{"compound": "C12H12N2O2", "space_group": "P2_1/c, No. 14", "method": "r²SCAN+rVV10 shifted to the HSE06 gap", "refractive index at 589 nm for light polarized along b": 1.66, "refractive index na at 589 nm": 1.82, "refractive index nc at 589 nm": 1.93}
{"compound": "C14H12BBrF4O2", "space_group": "P-1, No. 2", "method": "r²SCAN+rVV10 shifted to the HSE06 gap", "principal refractive index at 589 nm (41° from a)": 1.62, "n(589 nm) at 49° from c": 1.77, "refractive index for 589 nm light polarised at an angle of 32° to the b-axis": 1.92}
{"compound": "CsAg2GaF6", "space_group": "R-3", "method": "r²SCAN shifted to the HSE06 gap", "ordinary refractive index at 589 nm": 1.57, "refractive index nc at 589 nm": 1.56}
{"compound": "KSrMnCl5", "space_group": "C2/c", "method": "r²SCAN+U+rVV10 shifted to the HSE06 gap", "refractive index at 589 nm for light polarized almost perpendicular to the bc plane": 1.62, "n(589 nm) at 4° from c": 1.63, "refractive index at 589 nm for light polarized along b": 1.63}
{"compound": "ZnHfN2", "space_group": "I-42d", "method": "r²SCAN shifted to the HSE06 gap", "ordinary refractive index at 589 nm": 2.52, "refractive index nc at 589 nm": 2.57}
{"compound": "Mg2Na14O9", "space_group": "P-3, No. 147", "method": "r²SCAN shifted to the HSE06 gap", "ordinary refractive index at 589 nm": 1.67, "refractive index nc at 589 nm": 1.66}
{"compound": "F6RbRhZn", "space_group": "Imma, No. 74", "method": "r²SCAN shifted to the HSE06 gap", "refractive index na at 589 nm": 1.59, "refractive index at 589 nm for light polarized along b": 1.64, "refractive index nc at 589 nm": 1.58}
{"compound": "GeS4Zn2", "space_group": "I-42m, No. 121", "method": "r²SCAN shifted to the HSE06 gap", "ordinary refractive index at 589 nm": 2.44, "refractive index nc at 589 nm": 2.42}